Calculated properties

When the point defect $\mathrm{Sn_{Al}}$ in ordered Ga$_{0.875}$Al$_{0.125}$As (F-43m) (atomically ordered alloy) is calculated with r2SCAN with HSE06 band edges + a hydrogenic model with r2SCAN's band mass (remark: spin-orbit coupling matters here, and is left out; this method missed its lab check), the transition level above valence band (+1/0) is 1.48 eV and the transition level below conduction band (+1/0) is 0.01 eV.
We ran DD-RSH-CAM on the point defect $\mathrm{Ru_{i}}$ in 2H-molybdenum(IV) telluride (remark: a lower state may be missing; less sure for a partly filled d or f shell; this method missed its lab check) and found that its transition level above valence band (+1/0) is 0.33 eV, its transition level below conduction band (+1/0) is 0.81 eV, its transition level above valence band (0/-1) is 0.81 eV and its transition level below conduction band (0/-1) is 0.33 eV.
We ran DD-RSH-CAM on the point defect $\mathrm{Li_{Mg}}$ in magnesium aluminium oxide spinel (remark: the carriers may be the host's own; a charge may not be stable; the host's gap may be too wide; this method missed its lab check) and found that its transition level above valence band (+1/0) is 1.91 eV.
We ran HSE06 on the point defect $\mathrm{Al_{i}}$ in ordered ZnSe$_{0.25}$S$_{0.75}$ (P-43m) (atomically ordered alloy) (remark: a lower state may be missing; the host's gap may be too narrow; the guest may have taken a host atom's site; this method missed its lab check) and found that its transition level above valence band (+3/+1) is 1.76 eV, its transition level below conduction band (+3/+1) is 1.27 eV, its transition level above valence band (+1/-1) is 2.89 eV and its transition level below conduction band (+1/-1) is 0.14 eV.
We ran HSE06 on the point defect $\mathrm{Ag_{Zr}}$ in orthorhombic perovskite lead(II) zirconate (Pbam) (remark: less sure for a partly filled d or f shell; a charge may not be stable; the carriers may be the host's own; the host's gap is unsure) and found that its transition level above valence band (+1/0) is 0.09 eV and its transition level below conduction band (+1/0) is 3.84 eV.
We ran r²SCAN on the point defect $\mathrm{B_{Ge}}$ in α-quartz germanium(IV) oxide (P3$_1$21) (total spin moment of 1 μB in the 0 charge state and 0 μB in the -1 charge state) (remark: this method missed its lab check) and found that its transition level above valence band (0/-1) is 1.15 eV and its transition level below conduction band (0/-1) is 3.06 eV.
When the point defect $\mathrm{Ga_{P}}$ in gallium monophosphide (ground-state configuration in each charge state) is calculated with DD-r2SCAN (remark: the spin is unsure; not checked against measurements), the transition level above valence band (0/-1) is 0.85 eV, the pressure coefficient of the transition level's height above the valence band (0/-1) is -2 meV/GPa and the pressure coefficient of the transition level's depth below the conduction band (0/-1) is -16 meV/GPa.
We ran HSE06 on the point defect $\mathrm{N_{i}}$ in ordered Hf$_{0.5}$Zr$_{0.5}$O$_2$ (Pc) (total spin moment of 1 μB in the 0 charge state and 0 μB in the -1 charge state) and found that its transition level above valence band (0/-1) is 2.67 eV and its transition level below conduction band (0/-1) is 2.95 eV.
When N-site Nb substitutional in a freestanding hexagonal BN sheet is calculated with dielectric-dependent range-separated hybrid r2SCAN (remark: such values missed their lab check), the transition level above valence band (+2/+1) is -0.01 eV and the transition level relative to the vacuum level (+2/+1) is -7.85 eV.
We ran HSE06 on the point defect $\mathrm{Cd_{B}}$ in cubic boron monophosphide (remark: not converged with the cell's size; not checked against measurements) and found that its transition level above valence band (+1/0) is 0.22 eV, its transition level below conduction band (+1/0) is 1.75 eV, its transition level above valence band (0/-1) is 0.73 eV and its transition level below conduction band (0/-1) is 1.23 eV.
We ran G₀W₀@r2SCAN + r2SCAN relaxation energies on Al-site vanadium in rhombohedral aluminium trifluoride (remark: less sure for a partly filled d or f shell; an unsure finite-size correction; the carriers may be the host's own; a charge may not be stable; the host's gap may be too narrow; not converged with the cell's size; not checked against measurements) and found that its transition level above valence band (+2/+1) is 2.71 eV.
When interstitial Pt in HfSiO4 (I41/amd) is calculated with r2SCAN with HSE06 band edges (remark: a lower state may be missing; spin-orbit coupling matters here, and is left out; less sure for a partly filled d or f shell; an unsure finite-size correction; a charge may not be stable; the host's gap may be too narrow), the transition level above valence band (+4/+3) is 1.35 eV, the transition level below conduction band (+4/+3) is 5.89 eV, the transition level above valence band (+3/+2) is 1.57 eV and the transition level below conduction band (+3/+2) is 5.68 eV.
We ran DD-r2SCAN on the point defect $\mathrm{Hf_{Mg}}$ in magnesium monoxide (total spin moment of 1 μB in the +1 charge state and 2 μB in the 0 charge state) and found that its transition level above valence band (+1/0) is 7.51 eV and its transition level below conduction band (+1/0) is 1.11 eV.
When $\mathrm{Mg_{Si}}$-$\mathrm{P_{Si}}$ in α-quartz silicon(IV) oxide (total spin moment of 0 μB in the +1 charge state and 1 μB in the 0 charge state, with a metastable structure in the 0 charge state) is calculated with r²SCAN (remark: it has rearranged away from the named sites; the spin is unsure; one charge would lose its carrier to a band; this method missed its lab check), the transition level above valence band (+1/0) is -0.03 eV and the transition level below conduction band (+1/0) is 6.63 eV.
When $\mathrm{Li_{Ga}}$-$\mathrm{Zn_{Ga}}$ in gallium mononitride (total spin moment of 2 μB in the -1 charge state and 1 μB in the -2 charge state) is calculated with HISS (remark: the pair isn't bound at some charges; this method missed its lab check), the transition level above valence band (-1/-2) is 1.44 eV and the transition level below conduction band (-1/-2) is 2.62 eV.
When the point defect $\mathrm{Sr_{Ge}}$ in cristobalite-like germanium(IV) selenide (I-42d) is calculated with HSE06 (remark: the host's gap may be too narrow), the transition level above valence band (+2/0) is 0.49 eV, the transition level below conduction band (+2/0) is 1.96 eV, the transition level above valence band (0/-2) is 1.42 eV and the transition level below conduction band (0/-2) is 1.02 eV.
We ran r²SCAN on As on O's site in α-Al2O3 (R-3c) (net spin 0 μB at charge +3 and 1 μB at charge +2, in a metastable form at charge +3) (remark: it has rearranged away from the named sites; one charge is never the lowest (negative U); this method missed its lab check) and found that its transition level above valence band (+3/+2) is 2.08 eV and its transition level below conduction band (+3/+2) is 5.07 eV.
We ran DD-RSH-CAM on interstitial Pd in tetragonal BaTiO3 (P4mm) (remark: the perfect host is probably unstable at 0 K; a lower state may be missing; less sure for a partly filled d or f shell; this method missed its lab check) and found that its transition level above valence band (+2/+1) is 3.40 eV, its transition level below conduction band (+2/+1) is 0.91 eV, its transition level above valence band (+1/0) is 3.99 eV and its transition level below conduction band (+1/0) is 0.32 eV.
When the point defect $\mathrm{C_{Hf}}$ in 1T-hafnium(IV) sulfide is calculated with HSE06, the transition level above valence band (+2/0) is 0.41 eV, the transition level below conduction band (+2/0) is 1.45 eV, the transition level above valence band (0/-2) is 1.55 eV and the transition level below conduction band (0/-2) is 0.31 eV.
We ran DD-r2SCAN on Ta on Hf's site next to interstitial H in monoclinic HfO2 (P21/c) (net spin 0 μB at charge 0 and 1 μB at charge -1) and found that its transition level above valence band (0/-1) is 5.40 eV and its transition level below conduction band (0/-1) is 1.18 eV.
When $\mathrm{Zn_{Al}}$-$\mathrm{H_{i}}$ in aluminium nitride (total spin moment of 0 μB in the 0 charge state and 1 μB in the -1 charge state, with a metastable structure in the 0 charge state) is calculated with HISS (remark: one charge is never the lowest (negative U); this method missed its lab check), the transition level above valence band (0/-1) is 5.87 eV and the transition level below conduction band (0/-1) is 0.74 eV.
When an interstitial Sr atom in phosphosilicate glass with P/Si ratio 1/8 (most stable site in each amorphous cell, cell-averaged) is calculated with r2SCAN+rVV10 on r2SCAN geometries (remark: not checked against measurements; the glass is a bond-switching model; a charge between them is left out, as it didn't stay on the guest), the transition level above valence band (+2/0) is 3.30 eV.
When the point defect $\mathrm{V_{Y}}$ in cubic yttrium sesquioxide (Ia-3) (Y site type: 6 × O at mean 2.28 Å, spin polarization 1 μB at q = -2 and 0 μB at q = -3) is calculated with r²SCAN (remark: one charge is never the lowest (negative U); this method missed its lab check), the transition level above valence band (-2/-3) is 0.88 eV and the transition level below conduction band (-2/-3) is 3.79 eV.
We ran DD-RSH-CAM on the point defect $\mathrm{Ru_{Ge}}$ in ordered GeSe$_{0.25}$S$_{0.75}$ (P-1) (ordered alloy, Wyckoff position 2i, coordinated by 3 S at an average distance of 2.44 Å) (remark: less sure for a partly filled d or f shell; a charge may not be stable) and found that its transition level above valence band (0/-1) is 1.19 eV, its transition level below conduction band (0/-1) is 0.39 eV, its transition level above valence band (-1/-2) is 1.36 eV and its transition level below conduction band (-1/-2) is 0.21 eV.
We ran r²SCAN on As on Si's site next to vanadium (V, which isn't a vacancy) on Si's site in 4H-SiC (P63mc) (on the hexagonal site of Si and the quasi-cubic site of Si, net spin 1 μB at charge +1 and 2 μB at charge 0) (remark: this method missed its lab check) and found that its transition level above valence band (+1/0) is 1.33 eV and its transition level below conduction band (+1/0) is 1.28 eV.
We ran r²SCAN on $\mathrm{V_{Si}}$-$\mathrm{H_{i}}$ in beta-trisilicon tetranitride (total spin moment of 1 μB in the 0 charge state and 0 μB in the -1 charge state) (remark: this method missed its lab check) and found that its transition level above valence band (0/-1) is 0.55 eV and its transition level below conduction band (0/-1) is 4.44 eV.
When tin interstitial in amorphous HfO$_2$ (most stable site in each amorphous cell, cell-averaged) is calculated with DD-PBE0 on r2SCAN geometries (remark: not checked against measurements; a learned potential made the glass), the transition level above valence band (+4/+2) is 2.59 eV and the transition level above valence band (+2/0) is 4.13 eV.
We ran r2SCAN+rVV10 with HSE06 band edges on the point defect $\mathrm{B_{i}}$ in GeAsSe (Pnna) (remark: a lower state may be missing; the guest may have taken a host atom's site; a charge may not be stable) and found that its transition level above valence band (+1/0) is 1.19 eV and its transition level below conduction band (+1/0) is 1.08 eV.
We ran DD-PBE0 on r2SCAN geometries on indium interstitial in amorphous Ga$_2$O$_3$ (most stable site in each amorphous cell, cell-averaged) (remark: not checked against measurements; a learned potential made the glass; charge or spin leaves the guest in some cells; an electronic state is unsure; this method may prefer other sites; a charge between them is left out, as it didn't stay on the guest) and found that its transition level above valence band (+3/+1) is 3.72 eV.
When $\mathrm{Mg_{Ga}}$-$\mathrm{Zn_{Ga}}$ in beta-gallium sesquioxide (C2/m) (ground-state configuration in each charge state) is calculated with r²SCAN (remark: the spin is unsure; not checked against measurements), the transition level above valence band (0/-1) is 0.34 eV, the pressure coefficient of the transition level's height above the valence band (0/-1) is -5 meV/GPa and the pressure coefficient of the transition level's depth below the conduction band (0/-1) is 50 meV/GPa.
We ran DD-RSH-CAM on Re on Be's site in wurtzite BeO (P63mc) (remark: spin-orbit coupling matters here, and is left out; less sure for a partly filled d or f shell; the host's gap may be too wide) and found that its transition level above valence band (+3/+2) is 3.39 eV, its transition level below conduction band (+3/+2) is 8.27 eV, its transition level above valence band (+2/+1) is 4.69 eV, its transition level below conduction band (+2/+1) is 6.98 eV, its transition level above valence band (+1/0) is 6.71 eV and its transition level below conduction band (+1/0) is 4.95 eV.
We ran HISS on the point defect $\mathrm{Ir_{Ti}}$ in rutile titanium(IV) oxide (P4$_2$/mnm) (total spin moment of 1 μB in the 0 charge state and 0 μB in the -1 charge state) (remark: depends on the cell's size; this method missed its lab check) and found that its transition level above valence band (0/-1) is 2.40 eV and its transition level below conduction band (0/-1) is 1.75 eV.